Calculations on the (102) surface of Ca3AlP3 [Pnma] with r2SCAN meta-GGA (remark: perhaps lowered by a distortion) yield an E_surf of 0.8 J/m2.
Calculations on La7Cu8RhO16 [P2/m] with r2SCANh yield a density of 5.59 g/cm3.
With r2SCAN+rVV10, we obtain for the (101) surface of Li3Al3SiTe4Se4 [P2] an E_surf of 0.6 J/m2.
Calculations on PbSiO3 [C2/c] with HSE06 hybrid DFT yield a calculated bandgap of 4.3 eV.
Calculations on the (101) surface of Y4HfN5 [C2/m] with r2SCAN meta-GGA yield an E_surf of 1.2 J/m2.
With r2SCAN+U+rVV10, we obtain for Na2Fe3O6 [C2/m] a volume of 11 Å³/atom.
With r2SCAN meta-GGA, we obtain for MnCo6Al5 [P-3m1] a density of 6.60 g/cm3, an E_coh of 4.60 eV atom⁻¹ and a N(E_F) of 0.425 per eV per atom.
With r2SCAN meta-GGA, we obtain for M-type LuTaO4 [C2/c] a magnetization M of 0.0 μB per atom.
Calculations on NbV2O6 [P21] with r2SCAN meta-GGA (remark: the magnetic order is undecided) yield a site magnetic moment (max.) of 1.25 μ_B, a net magnetization of 0.37 T, an abs(P(E_F)) of 100 % and an energy advantage of parallel spin alignment over the best alternative arrangement of 0.0 meV per magnetic atom.
Calculations on BiAl2O3F3 [P31m] with r2SCAN+D4 yield a G-modulus of 46 GPa and a Young modulus of 116 GPa.
With r2SCAN+rVV10, we obtain for Lu2CdSe4 [Fd-3m] a bulk modulus B_0 of 63 GPa.
Calculations on MgSc2Te4 [Pnma] with r2SCAN+rVV10 yield a magnetization M of 0.0 μB per atom.
With r2SCAN meta-GGA, we obtain for the (012) surface of Ni4InSn3 [Pmmn] (slab: large) a meta-GGA (r2SCAN) adsorption energy for *H of -0.43 eV.
Calculations on Pt5SnSi [P4/mmm] with r2SCAN meta-GGA yield a G-modulus of 76 GPa and a Young modulus of 205 GPa.
Calculations on HfTaGaB3 [Cmcm] with r2SCAN meta-GGA yield a ΔE_f of -0.7 eV atom⁻¹.
Calculations on the (010) surface of CuHgBeAlTe4 [Pc] with r2SCAN+rVV10 yield an IP of 5.1 eV.